formula & symmetry & theory & result \\
\hline
Cs2PbBi2Te5 & R-3m & HSE & calculated minimum direct band gap 1.35 eV \\
AlVO$_{4}$ (aluminum vanadate) & F-43m, No. 216 & PBE0 & calculated minimum direct band gap 6.08 eV; mass per unit volume 1.90 g/cm^3 \\
K$_{2}$NbO$_{4}$H & P2$_{1}$, No. 4 & HSE & calculated minimum direct band gap 4.14 eV \\
AgTcO$_{4}$ (silver pertechnetate) & I4$_{1}$/amd, No. 141 & HSE & calculated minimum direct band gap 3.15 eV \\